{"formula": "trigonal PbMnWO₆", "sg": "P312", "xc": "DSH", "theoretical E_g [eV]": 1.96}
{"formula": "orthorhombic ordered Sc₂Si₀.₅Ge₀.₅S", "sg": "Cmmm", "xc": "PET-MAD-S 1.6 (machine-learned potential)", "Hill shear modulus [GPa]": 55.82, "modulus of elasticity (Hill average) [GPa]": 136.5, "Hill-averaged Poisson ratio": 0.223, "polycrystalline P-wave velocity [km s⁻¹]": 6.508, "v_t (polycrystal) [km s⁻¹]": 3.886, "elastic-constant Debye temperature T_D [K]": 476.9}